First-principles data

Y2MgPtO6 (R3, no. 146); HSE06; computed VBM–CBM gap: 4.06 eV
TaFe4Ga (F-43m, no. 216); HSE06; computed VBM–CBM gap: 0.00 eV
CaAuSi (P-6m2, no. 187); r2SCAN; computed VBM–CBM gap: 0.00 eV
YMo2F11 (Ibam, no. 72); HSE06; computed VBM–CBM gap: 2.86 eV
ZrIrBi (F-43m, no. 216); r2SCAN; computed VBM–CBM gap: 0.55 eV
CsGdMo2O8 (P2/c, no. 13); r2SCAN; computed VBM–CBM gap: 3.97 eV
Sr2CdBiSb (Cmc21, no. 36); HSE06; computed VBM–CBM gap: 0.70 eV
Mg2TaN3 (C2/c, no. 15); GW (G0W0 from r2SCAN); computed VBM–CBM gap: 2.95 eV